{"formula": "InTe", "case": "nanosheet", "xc": "DFT-PBE", "calculated VBM–CBM gap [eV]": 1.46}
{"formula": "SnGe2Si3N8", "sg": "Pm", "case": "Al substituting for Si (site 1 of 3), 1 in 6", "xc": "DFT-r2SCAN", "lattice constant a [Å]": 7.881, "lattice parameter b [Å]": 3.058, "cell parameter along the c axis [Å]": 7.984, "average nearest-neighbor distance at the 4-coordinate dopant site [Å]": 1.849, "ΔV/V (per-atom volumes) [%]": 1.966}
{"formula": "NaZnAs", "sg": "P4/nmm, tetragonal", "case": "neutral As vacancy, 24-site supercell", "xc": "DFT-r2SCAN", "remark": "doubtful", "total magnetic moment per cell [μB]": 0.481, "largest single-site spin moment (m_max) [μB]": 0.030}
{"formula": "rutile MnF2(001) slab", "sg": "P42/mnm, tetragonal", "case": "thickness t = 6.6 Å", "xc": "WC", "remark": "not the ground state", "largest single-site spin moment (m_max) [μB]": 4.474}
{"formula": "cassiterite (SnO2)", "case": "N atom occupying an O lattice site, doped with 25% nitrogen and biaxially strained by +3% in the (001) plane", "xc": "LDA (VWN)", "total magnetic moment per cell [μB]": 1, "largest single-site spin moment (m_max) [μB]": 0.627}
{"formula": "Ba2SnPbZr4O12", "sg": "Amm2, orthorhombic", "xc": "DFT-PBEsol", "volume [Å3/atom]": 14.4}
{"formula": "RhCo", "sg": "C2/m", "case": "(100) surface, 12.5 Å film", "xc": "DFT-PBEsol", "surface formation energy [J m⁻²]": 2.38}
{"formula": "HfSn2GeO8", "sg": "P2/m, monoclinic", "xc": "mBJ", "average electron effective mass [m0]": 0.35}
{"formula": "MgSnBi2", "sg": "R3m", "case": "(11-20) surface, 7.3 Å film", "xc": "DFT-PBE", "calculated VBM–CBM gap [eV]": 0.00}
{"formula": "SiGe", "sg": "Pm, monoclinic", "case": "neutral Ge vacancy (site 1 of 8), 32-site supercell, μ_Si at the Si-rich limit", "xc": "PET-MAD-S 1.6 (machine-learned potential)", "defect formation enthalpy ΔHf [eV]": 3.23}
{"formula": "Sn3SiS8", "case": "Bi atom occupying a Sn lattice site (site 2 of 2) in a sheet, substituted fraction x = 1/6", "xc": "DFT-PBEsol", "substitution energy [eV]": 1.29}
{"formula": "W2GeSi(11-20) slab", "sg": "P-6m2, hexagonal", "case": "thickness t = 4.7 Å", "xc": "DFT-r2SCAN", "surface formation energy [J m⁻²]": 2.01}
{"formula": "HfOS(001) slab", "sg": "P213, cubic", "case": "thickness t = 5.6 Å", "xc": "DFT-PBEsol", "E_vac − E_VBM [eV]": 5.70}
{"formula": "LiGaO2", "sg": "I41/amd", "case": "(001) surface, 6.4 Å film", "xc": "DFT (LDA)", "electron affinity (EA) [eV]": 4.71}
{"formula": "AuScO2(10-10) slab", "sg": "P63/mmc, hexagonal", "case": "thickness t = 13.9 Å", "xc": "DFT (LDA)", "calculated direct band gap [eV]": 2.007}
{"formula": "Mg4GeSiO8", "sg": "P3m1", "case": "neutral Si-on-Mg antisite (site 1 of 2), 28-atom cell, from the pure elements", "xc": "DFT-PBE", "defect formation enthalpy ΔHf [eV]": 5.09}